Simulation summary

crystal & space group & system & functional & result \\
\hline
ThCo2P2 & I4/mmm & (103) surface & r²SCAN & adsorption energy of whole CH4 in r2SCAN -0.20 eV \\
Cu4Pt4La3 & Immm & (0 1 1) facet & r²SCAN & adsorption energy of whole CH4 in r2SCAN -0.20 eV \\
Ni6Si2B & P-62m & (11-21) surface & r²SCAN & adsorption energy of whole CH4 in r2SCAN -0.14 eV \\
IrYGe2 & Immm & (0 0 1) facet & r²SCAN & adsorption energy of whole CH4 in r2SCAN -0.26 eV \\
NiScSi2 & Cmcm & (1 3 1) facet & r²SCAN & adsorption energy of whole CH4 in r2SCAN -0.17 eV; energy of CH4's fragments side by side in r2SCAN 0.12 eV \\
IrThGe2 & Immm & (1 0 5) facet & r²SCAN & adsorption energy of whole CH4 in r2SCAN -0.28 eV \\